Formula; Case; Functional; Remark; Initial-state In 1s core-level shift (CLS) from the mean In binding energy in the defect-free film [eV]; Initial-state chemical shift of the In 1s XPS binding energy from the same atom's defect-free value [eV]
amorphous mixed oxide of indium, gallium and zinc in the atomic proportions 3:2:1; "In atom (bonded to 5 O; to 4 O without the defect; 3.40 Å from the defect) at an O vacancy holding one H (charge +1; as H on metal; the missing O was bonded to 2 In, 1 Ga and 1 Zn; nearest metals Ga at 1.8 Å, Zn at 2.1 Å, In at 2.2 Å, In at 2.5 Å and In at 3.4 Å)"; DFT (r2SCAN); "not checked against measurements; a learned potential made the glass; without the cell's charged background, about 0.2 eV higher per unit of positive charge; with the core hole its sign may differ"; 0.47; 0.23
amorphous In-Ga-Zn oxide (In:Ga:Zn = 5:1:6); "In atom (bonded to 5 O; 3.09 Å from the defect) at interstitial H (charge -1; as H on metal; nearest metals Zn at 1.6 Å, Zn at 1.7 Å, In at 3.1 Å, In at 3.4 Å and Zn at 3.4 Å)"; DFT (r2SCAN); "not checked against measurements; a learned potential made the glass; usually not the lowest form at this charge; includes a lasting rearrangement of the glass; without the cell's charged background, about 0.2 eV higher per unit of positive charge; with the core hole its sign may differ"; 0.28; -0.03